Simulation summary

Within SevenNet-l3i5 (machine-learned potential), MgNiSn2O6 (R3) is found to have a volume of 11.6 A^3/atom. Within HSE03, Sr5S4Se (C2/m) is found to have a theoretical lowest direct bandgap of 3.470 eV.